DFT results

Calculations on a free-standing (101) film of 8 cation layers cut from polar orthorhombic (Pca21) ZrO2 (polar axis c, with 1 × (O added as a peroxide) on each face per 37 Å² cell) with r2SCAN on r2SCAN+rVV10 geometries (remark: not checked against measurements; it may have no barrier to the lower form; only metastable) yield an E_vac(P+ face) − E_vac(P− face) of -2.92 eV.
With r2SCAN+rVV10, we obtain for a free-standing (111) film of 10 cation layers cut from polar orthorhombic (Pca21) HfO2 (polar axis c, with 4 H2O taken up on each face and 1 × (H⁺ taken off on the positive face and H⁺ added on the negative face) per 45 Å² cell) (remark: not checked against measurements; some molecules are loosely bound and turn easily; sensitive to the arrangement of H) an E_vac(P+ face) − E_vac(P− face) of 1.32 eV and an ionization potential change ΔI compared with the bare slab (bulk valence band top to vacuum level, both faces averaged) of -1.66 eV.